formula & space group & case & method & remark & energy relative to the Amm2 ordering [meV per atom] \\
\hline
Nb$_2$CN & Cmmm & Cmmm order & WC & doubtful: it includes the strain energy of another functional's geometry & -7.103 \\
WCr$_2$B$_3$ & C2/m & - & r²SCAN & doubtful: it includes the strain energy of another functional's geometry & 10.97 \\
BaSrZr$_2$O$_6$ & I4/mmm & - & GGA-PBEsol & - & 3.876 \\
Sr$_2$ScNbO$_6$ & I4/mmm & - & GGA-PBE & doubtful: it includes the strain energy of another functional's geometry & -31.35 \\